Calculated properties

r2SCAN shifted to the HSE06 gap predicts that Na2ZnAsH (P21/m) has a refractive index at 589 nm for light polarized at 43° to a of 2.58, a refractive index n for 589 nm light polarised at 25° to the c axis of 2.93 and a n (E ∥ b, λ = 589 nm) of 3.22.

r2SCAN shifted to the HSE06 gap gives Ba2PbO3 (P-1) a refractive index n for 589 nm light polarised at 53° to the c axis of 2.08, a RI at 589 nm (vibration direction 21° from b) of 2.13 and a refractive index at 589 nm for light polarized at 37° to a of 2.19.

r2SCAN+rVV10 shifted to the HSE06 gap predicts that C19H14N4OS (P-1) has a RI at 589 nm (vibration direction 43° from b) of 1.60, a refractive index n for 589 nm light polarised at 20° to the c axis of 2.20 and a RI at 589 nm (vibration direction 48° from b) of 2.25.

r2SCAN+rVV10 shifted to the HSE06 gap gives Rb5AuH4 (C2/m) a refractive index n for 589 nm light polarised at 10° to the c axis of 1.87, a refractive index at 589 nm nearly parallel to a* of 1.87 and a n (E ∥ b, λ = 589 nm) of 1.90.

r2SCAN shifted to the HSE06 gap gives PbLu2S4 (Pnma) a refractive index along the a axis at 589 nm of 2.83, a n (E ∥ b, λ = 589 nm) of 2.84 and a refractive index along the c axis at 589 nm of 2.84.

r2SCAN shifted to the HSE06 gap predicts that CaZnP (C2/m) has a refractive index along the c axis at 589 nm of 3.84, a n(589 nm) for E ⊥ bc of 4.09 and a n (E ∥ b, λ = 589 nm) of 4.15.

r2SCAN shifted to the HSE06 gap gives CsAgTc2O8 (C2/m) a refractive index (589 nm, nearly ⊥ ab plane) of 2.01, a refractive index at 589 nm for light polarized at 9° to a of 2.12 and a n (E ∥ b, λ = 589 nm) of 2.17.

r2SCAN shifted to the HSE06 gap predicts that Cs3Ag2PdF9 (P-3m1) has a refractive index perpendicular to the c axis at 589 nm of 0.69 and a refractive index along the c axis at 589 nm of 0.52.

r2SCAN shifted to the HSE06 gap gives SrMg2FeH8 (P-3m1) a refractive index perpendicular to the c axis at 589 nm of 1.99 and a refractive index along the c axis at 589 nm of 1.97.

r2SCAN+rVV10 shifted to the HSE06 gap predicts that InSb (P4_2/mnm) has a refractive index perpendicular to the c axis at 589 nm of 4.24 and a refractive index along the c axis at 589 nm of 4.18. In experiments on InSb (F-43m), the refractive index is 4.03 (at 2070 nm, 300 K, reflectance) and the refractive index is 3.99 (single crystal, at 4300 nm).

r2SCAN shifted to the HSE06 gap with spin–orbit coupling gives Li2TlBi3S6 (C2/m) a refractive index at 589 nm for light polarized at 38° to a of 3.59, a refractive index n for 589 nm light polarised at 50° to the c axis of 4.12 and a n (E ∥ b, λ = 589 nm) of 4.15.

r2SCAN+rVV10 shifted to the HSE06 gap predicts that Al2P4S13 (P-1) has a refractive index at 589 nm for light polarized at 51° to a of 2.21, a refractive index n for 589 nm light polarised at 33° to the c axis of 2.44 and a RI at 589 nm (vibration direction 35° from b) of 2.45.

r2SCAN shifted to the HSE06 gap predicts that Ca2MgAl2Si3O12 (P-1) has a refractive index n for 589 nm light polarised at 45° to the c axis of 1.67, a refractive index at 589 nm for light polarized at 48° to a of 1.69 and a refractive index n for 589 nm light polarised at 46° to the c axis of 1.70.

r2SCAN+rVV10 shifted to the HSE06 gap predicts that Na2PbCl6 (R-3) has a refractive index perpendicular to the c axis at 589 nm of 1.94 and a refractive index along the c axis at 589 nm of 1.96.

r2SCAN+rVV10 shifted to the HSE06 gap predicts that Y2S3 (C2/c) has a n (E ∥ b, λ = 589 nm) of 2.50, a refractive index along the a axis at 589 nm of 2.52 and a refractive index n for 589 nm light polarised normal to (001) of 2.55. In the lab, Y2S3 (P21/m) shows a refractive index of 2.61 (at 589 nm).

r2SCAN shifted to the HSE06 gap gives YAlS3 (Pnma) a refractive index along the a axis at 589 nm of 2.74, a n (E ∥ b, λ = 589 nm) of 2.69 and a refractive index along the c axis at 589 nm of 2.69.

r2SCAN shifted to the HSE06 gap gives Ca2Zn7F18 (P-1) a refractive index n for 589 nm light polarised at 26° to the c axis of 1.50, a RI at 589 nm (vibration direction 41° from b) of 1.50 and a refractive index at 589 nm for light polarized at 18° to a of 1.51.

r2SCAN shifted to the HSE06 gap predicts that K2SbCl3F2 (P212121) has a refractive index along the a axis at 589 nm of 1.68, a n (E ∥ b, λ = 589 nm) of 1.79 and a refractive index along the c axis at 589 nm of 1.79.

r2SCAN shifted to the HSE06 gap gives LaSc(AsO4)2 (P-3m1) a refractive index perpendicular to the c axis at 589 nm of 1.79 and a refractive index along the c axis at 589 nm of 1.82.

r2SCAN+rVV10 shifted to the HSE06 gap gives Mn4In4Se5S5 (Cm) a n (E ∥ b, λ = 589 nm) of 2.79, a refractive index along the c axis at 589 nm of 2.79 and a n(589 nm) for E ⊥ bc of 3.02.

r2SCAN shifted to the HSE06 gap predicts that RbAgRhF6 (P312) has a refractive index perpendicular to the c axis at 589 nm of 1.23 and a refractive index along the c axis at 589 nm of 1.55.

r2SCAN shifted to the HSE06 gap gives Sr4PbCeO8 (P2/m) a refractive index at 589 nm for light polarized at 3° to a of 2.03, a refractive index (589 nm, nearly ⊥ ab plane) of 2.08 and a n (E ∥ b, λ = 589 nm) of 2.09.

r2SCAN+rVV10 shifted to the HSE06 gap predicts that K3La3TiS8 (R-3m) has a refractive index perpendicular to the c axis at 589 nm of 2.60 and a refractive index along the c axis at 589 nm of 2.27.

r2SCAN shifted to the HSE06 gap predicts that KBa2TcO6 (P2_1/c) has a refractive index n for 589 nm light polarised at 3° to the c axis of 2.43, a n (E ∥ b, λ = 589 nm) of 2.46 and a refractive index at 589 nm nearly parallel to a* of 2.46.